Computed values

[rVV10] Mo3S5Se [No. 8]: average volume per atom = 19.1 Å³/atom
[DD-RSH-CAM] NaScCdH6 [P-6]: theoretical minimum vertical band gap = 4.784 eV